Computed values

Ba1 F2 O7 Si2 Y2 (space group #2), Cl(O) defect, Wyckoff position 2i (0.29, 0.55, 0.64) by DD-RSH-CAM (remark: further charges may be stable) → trap level Et − Ev (-1/+1) 6.54 eV, trap depth Ec − Et (-1/+1) 2.50 eV
β-Si₃N₄, (C(N)–V(N)) defect complex by HSE (remark: C_N–v_N(-4) may not be converged; at or just beyond a band edge in HSE06) → trap level Et − Ev (-4/-3) 5.89 eV, trap depth Ec − Et (-4/-3) -0.12 eV
zinc-blende Si₀.₅Ge₀.₅ (space group #216), (P(Si)–V(Si)) defect complex, long-range-ordered alloy by r²SCAN (remark: P_Si–v_Si(-2) can rearrange into a lower defect; P_Si–v_Si(-3) can rearrange into a lower defect; P_Si–v_Si can rearrange into a lower defect) → trap level Et − Ev (-3/-2) 0.86 eV
HgBeS2 (space group Pna21), Li on Hg's site by r²SCAN with HSE06 band edges → trap level Et − Ev (-1/+1) 0.47 eV, trap depth Ec − Et (-1/+1) 2.10 eV
Ca5 P8 (space group #12), Ge(P) defect, Wyckoff position 4i (0.45, 0, 0.34) by HSE → trap level Et − Ev (-1/+1) 0.14 eV, trap depth Ec − Et (-1/+1) 1.74 eV
defect chalcopyrite ZnGa₂Te₄ (space group #82), Mg(Ga) defect, 2c position, (x, y, z) = (0, 0.5, 0.25) by r²SCAN+rVV10 with HSE06 band edges → trap level Et − Ev (-1/0) 0.05 eV, trap depth Ec − Et (-1/0) 1.76 eV
ordered Hf₀.₂₅Zr₀.₇₅O₂ (space group #121), V(O) defect, Wyckoff position 8i (0.25, 0.25, 0.1) by HSE (remark: further charges may be stable) → trap level Et − Ev (0/+2) 4.57 eV, trap depth Ec − Et (0/+2) 1.27 eV
FeSi2 (space group Cmce), In on Si's site, site 16g at 0.13 0.23 0.45 by r²SCAN with HSE06 band edges → trap level Et − Ev (-1/0) 0.36 eV, trap depth Ec − Et (-1/0) 1.23 eV
4H-SiC, (N(C)–V(Si)) defect complex by r²SCAN (remark: N_C–v_Si can rearrange into a lower defect) → trap level Et − Ev (0/+1) -0.17 eV, trap level Et − Ev (-1/0) 1.05 eV, trap level Et − Ev (-2/-1) 1.95 eV, trap level Et − Ev (-3/-2) 2.35 eV
α-GeTe (space group #160), B(Ge) defect by r²SCAN+rVV10 with HSE06 band edges → trap level Et − Ev (0/+1) 0.32 eV, trap depth Ec − Et (0/+1) 0.40 eV, trap level Et − Ev (-1/0) 0.64 eV, trap depth Ec − Et (-1/0) 0.09 eV
Sr3SiO (space group Pnma), N on O's site by HSE → trap level Et − Ev (-1/0) 0.00 eV, trap depth Ec − Et (-1/0) 0.70 eV
Mo2 Ru1 Se4 (space group #2), Cl(Se) defect, Wyckoff position 2i (0.28, 0.79, 0.78) by DD-RSH-CAM → trap level Et − Ev (0/+1) 0.87 eV, trap depth Ec − Et (0/+1) 0.03 eV